Calculated properties

- SrSO3 [P21/m], (010) surface, 15.7 Å film: vdW-DF2 E_vac − E_CBM 2.44 eV
- Si3GeSn2 [P3m1]: PET-OMAD-S (machine-learned potential) compression modulus 62 GPa
- C40 chromium disilicide [P6_222], Cr-site Re, site fraction 1/9: r2SCANh (remark: doubtful: the k-mesh, or the interpolation on it, may be too coarse) calculated largest energy gap near the Fermi level 0.497 eV, calculated ε(lowest unoccupied) − ε(highest occupied) 0.000 eV, total magnetic moment per cell 0.250 Bohr magnetons, maximum spin magnetic moment on a single atom 0.444 Bohr magnetons [measured: undoped CrSi2 (P6222): band gap 0.3 eV (300 K)]
- TiAl2, (010) film, about 12 Å thick, with Ru for the outermost Al: GGA-PBEsol average DOS within approximately ±0.2 eV of the Fermi level 0.794 states/eV per atom
- Ga3PAs2 [P63mc], (10-10) surface, 3.4 Å film: r2SCAN+D3(BJ) IP 5.53 eV
- TiWV2Ge8 [C222]: MACE-MPA-0 (machine-learned potential) G_Hill 102.4 GPa, polycrystalline Young's modulus (Hill) 251.1 GPa, frequency of the highest optical mode at Γ in the computed cell 295.7 1/cm, excess enthalpy over a mechanical mixture of F222 TiVGe4 and F222 WVGe4 -3.913 meV atom⁻¹, ν_VRH 0.225, polycrystalline longitudinal sound velocity 5.883 km/s
- hafnium titanate (HfTiO4) [Pc]: GGA-PBE calculated minimum direct band gap 2.435 eV
- barium ferroniobate (Ba2FeNbO6) [P4/mmm], Ba-site Ca, site fraction 1/6: GGA-PBEsol (remark: not the ground state; doubtful) ΔE_sub 0.32 eV
- (10-10) NiAs-type palladium monoantimonide surface, film thickness 10.6 Å: GGA-PBE average DOS within approximately ±0.2 eV of the Fermi level 0.681 states/eV per atom
- AgCuSn [I4/mmm]: PET-MAD-S 1.6 (machine-learned potential) C44 6.18 GPa, ν_VRH 0.413, polycrystalline longitudinal sound velocity 3.344 km/s, transverse wave speed cT in a polycrystalline solid 1.285 km/s, Debye temperature (elastic) 164.2 K
- SnGe [Pmma]: GGA-PBEsol average DOS within approximately ±0.2 eV of the Fermi level 0.099 states/eV per atom
- PdAu [R-3m], neutral missing Au atom, 32-site supercell, μ_Pd at the Pd-rich limit: PET-OMAD-S (machine-learned potential) energy of formation 1.16 eV
- (100) Al5P3As2 surface [Imm2], film thickness 3.9 Å: PBE+D3 calculated E_gap 2.20 eV
- TaNbO5 [Immm], neutral Ta vacancy, 42-atom cell: GGA-PBE (remark: doubtful) average outward relaxation of the first-neighbor shell around the defect 0.192 Å, largest host-atom relaxation distance 0.699 Å
- CrMnTe2 [P-3m1], (10-10) surface, 10.6 Å film: GGA-PBEsol average DOS within approximately ±0.2 eV of the Fermi level 0.569 states/eV per atom, spin polarization near the Fermi level -1.05 %, maximum spin magnetic moment on a single atom 3.772 Bohr magnetons
- (0001) TiW4 surface [R-3m], film thickness 9.2 Å: GGA-PBEsol work function φ 4.26 eV
- SnSi3C2Ge2 [Pmm2], Ge-site Sb (2-fold site), at a (001) biaxial strain of +3% (ordered structure's axes), site fraction 1/8: DFT-LDA ΔE_sub 0.00 eV
- (110) YNbPd surface [I4mm], film thickness 6.8 Å: GGA-PBE work function φ 2.65 eV
- CoPtNiAl3 [Amm2]: SevenNet-l3i5 (machine-learned potential) (remark: without LO-TO splitting) highest-frequency Γ mode without LO–TO splitting 374 1/cm
- L12 NbZn3, neutral missing Nb atom, supercell of 32 atoms: DFT-LDA average DOS within approximately ±0.4 eV of the Fermi level 0.414 states/eV per atom
- Sn3S2Se4 [R3], sheet, 2 layers: r2SCAN meta-GGA (remark: doubtful) IP 6.54 eV
- (100) Ga3PSb2 surface [I-4m2], film thickness 6.3 Å: PBEsol+D3 (remark: doubtful) work function φ 4.65 eV
- scandium trichloride (ScCl3) [R-3]: r2SCAN+D3(BJ) a-axis length 6.350 Å, length of lattice vector c 17.55 Å, D_calc 2.460 g/cc, nearest-neighbor distance averaged over all atoms 2.489 Å, average layer spacing d_avg 5.851 Å [measured: a = 6.384, c = 17.78 Å (BiI3 type), density 2.39 g/cm³ (D0_5 type)]
- RbCl [Cmmm], Se substituting for Cl, under -1.2% of biaxial strain in the (110) plane, 1 in 16: PBE0@PBE calculated largest energy gap near the Fermi level 3.336 eV, calculated ε(lowest unoccupied) − ε(highest occupied) 2.398 eV, total magnetic moment per cell 1 Bohr magnetons, maximum spin magnetic moment on a single atom 0.343 Bohr magnetons [measured: undoped RbCl (Fm-3m): band gap 8.3 eV]